Calculated properties

formula, space group, system, theory, remark, result, lab value
wurtzite InN, P63mc, +4.5% shear strain between [1-100] and [0001], PBEsol on HSE06 bands + spin-orbit coupling, doubtful: the differences between the cells may be largely numerical noise or rounding, isotropically averaged electron mobility μe at 300 K 5670 cm²/(V s), "unstrained InN (wurtzite, P63mc): electron mobility = 3200 cm²/(V s)"
MgZrN2, I41/amd, -1% biaxial strain in the (001) plane, PBEsol on HSE06 bands + spin-orbit coupling, -, "isotropically averaged electron mobility μe at 300 K 517.6 cm²/(V s); average in-plane electron mobility at 300 K (strain plane) 709.6 cm²/(V s); electron drift mobility at 300 K, perpendicular to the strain plane 133.5 cm²/(V s); one-third of the trace of the hole mobility tensor at 300 K 170.9 cm²/(V s); mean mobility of holes parallel to the strained plane at 300 K 209.9 cm²/(V s); hole drift mobility perpendicular to the plane of strain (T = 300 K) 92.91 cm²/(V s)", -
cubic HfPdGe, F-43m, -, PBEsol on HSE06 bands + spin-orbit coupling, -, isotropically averaged electron mobility μe at 300 K 148.7 cm²/(V s); one-third of the trace of the hole mobility tensor at 300 K 133.3 cm²/(V s), -
argutite (GeO2), -, +2% isotropic strain within the (110) plane, PBEsol on HSE06 bands + spin-orbit coupling, -, "isotropically averaged electron mobility μe at 300 K 458.8 cm²/(V s); average in-plane electron mobility at 300 K (strain plane) 481.9 cm²/(V s); electron drift mobility at 300 K, perpendicular to the strain plane 412.4 cm²/(V s)", -
cubic MgTe, Fm-3m, -, PBEsol on HSE06 bands + spin-orbit coupling, -, "isotropically averaged electron mobility μe at 300 K 209.9 cm²/(V s); average in-plane electron mobility at 300 K (strain plane) 209.9 cm²/(V s); electron drift mobility at 300 K, perpendicular to the strain plane 209.9 cm²/(V s); one-third of the trace of the hole mobility tensor at 300 K 34.08 cm²/(V s); mean mobility of holes parallel to the strained plane at 300 K 34.08 cm²/(V s); hole drift mobility perpendicular to the plane of strain (T = 300 K) 34.08 cm²/(V s)", -
rhombohedral InGaN2, R3m, +2% isotropic strain within the (0001) plane, PBEsol on HSE06 bands + spin-orbit coupling, -, "isotropically averaged electron mobility μe at 300 K 3171 cm²/(V s); average in-plane electron mobility at 300 K (strain plane) 3192 cm²/(V s); electron drift mobility at 300 K, perpendicular to the strain plane 3130 cm²/(V s); one-third of the trace of the hole mobility tensor at 300 K 75.92 cm²/(V s); mean mobility of holes parallel to the strained plane at 300 K 96.12 cm²/(V s); hole drift mobility perpendicular to the plane of strain (T = 300 K) 35.53 cm²/(V s)", -
rhombohedral InAlO3, R3m, -1.2% isotropic strain within the (11-20) plane, PBEsol on HSE06 bands + spin-orbit coupling, -, "isotropically averaged electron mobility μe at 300 K 314.4 cm²/(V s); average in-plane electron mobility at 300 K (strain plane) 304.1 cm²/(V s); electron drift mobility at 300 K, perpendicular to the strain plane 335.0 cm²/(V s)", -
rhombohedral TiGe3C4, R3m, -, PBEsol on HSE06 bands + spin-orbit coupling, -, "isotropically averaged electron mobility μe at 300 K 152.7 cm²/(V s); basal-plane electron mobility at 300 K 217.5 cm²/(V s); c-axis electron mobility at 300 K 23.12 cm²/(V s); one-third of the trace of the hole mobility tensor at 300 K 135.7 cm²/(V s); basal-plane μp at 300 K 187.7 cm²/(V s); μh (∥ c, 300 K) 31.53 cm²/(V s)", -
monoclinic Sc3AlN4, C2/m, -0.75% isotropic strain within the (001) plane, PBEsol on HSE06 bands + spin-orbit coupling, -, "isotropically averaged electron mobility μe at 300 K 552.7 cm²/(V s); average in-plane electron mobility at 300 K (strain plane) 678.5 cm²/(V s); electron drift mobility at 300 K, perpendicular to the strain plane 301.1 cm²/(V s); one-third of the trace of the hole mobility tensor at 300 K 280.5 cm²/(V s); mean mobility of holes parallel to the strained plane at 300 K 295.9 cm²/(V s); hole drift mobility perpendicular to the plane of strain (T = 300 K) 249.6 cm²/(V s)", -
tetragonal ScInAl2N4, P-4m2, at a pressure of 5 GPa, PBEsol on HSE06 bands + spin-orbit coupling, -, "isotropically averaged electron mobility μe at 300 K 664.5 cm²/(V s); basal-plane electron mobility at 300 K 648.9 cm²/(V s); c-axis electron mobility at 300 K 695.8 cm²/(V s); one-third of the trace of the hole mobility tensor at 300 K 33.73 cm²/(V s); basal-plane μp at 300 K 38.63 cm²/(V s); μh (∥ c, 300 K) 23.92 cm²/(V s)", -
SiGe, Imm2, at 0.5 GPa, PBEsol on HSE06 bands + spin-orbit coupling, doubtful, isotropically averaged electron mobility μe at 300 K 4798 cm²/(V s); one-third of the trace of the hole mobility tensor at 300 K 1733 cm²/(V s), -
tetragonal HfGeO4, I-4m2, -, PBEsol on HSE06 bands + spin-orbit coupling, -, isotropically averaged electron mobility μe at 300 K 117.5 cm²/(V s); basal-plane electron mobility at 300 K 133.3 cm²/(V s); c-axis electron mobility at 300 K 86.01 cm²/(V s), -
tetragonal Ti2Pt2GeSi, P-4m2, -, PBEsol on HSE06 bands + spin-orbit coupling, -, "isotropically averaged electron mobility μe at 300 K 94.14 cm²/(V s); basal-plane electron mobility at 300 K 90.28 cm²/(V s); c-axis electron mobility at 300 K 101.9 cm²/(V s); average in-plane electron mobility at 300 K (strain plane) 90.28 cm²/(V s); electron drift mobility at 300 K, perpendicular to the strain plane 101.9 cm²/(V s); one-third of the trace of the hole mobility tensor at 300 K 73.33 cm²/(V s)", -
tetragonal Y2ScInN4, I4/mmm, -, PBEsol on HSE06 bands + spin-orbit coupling, -, "isotropically averaged electron mobility μe at 300 K 505.1 cm²/(V s); basal-plane electron mobility at 300 K 417.2 cm²/(V s); c-axis electron mobility at 300 K 680.8 cm²/(V s); one-third of the trace of the hole mobility tensor at 300 K 82.66 cm²/(V s); basal-plane μp at 300 K 114.1 cm²/(V s); μh (∥ c, 300 K) 19.82 cm²/(V s)", -
orthorhombic Ca2CdO3, Immm, -, PBEsol on HSE06 bands + spin-orbit coupling, -, isotropically averaged electron mobility μe at 300 K 158.2 cm²/(V s), -
Zn3WN4, I-42m, -3% biaxial strain in the (100) plane, PBEsol on HSE06 bands + spin-orbit coupling, -, "isotropically averaged electron mobility μe at 300 K 76.65 cm²/(V s); average in-plane electron mobility at 300 K (strain plane) 60.22 cm²/(V s); electron drift mobility at 300 K, perpendicular to the strain plane 109.5 cm²/(V s); one-third of the trace of the hole mobility tensor at 300 K 72.50 cm²/(V s); mean mobility of holes parallel to the strained plane at 300 K 79.84 cm²/(V s); hole drift mobility perpendicular to the plane of strain (T = 300 K) 57.81 cm²/(V s)", -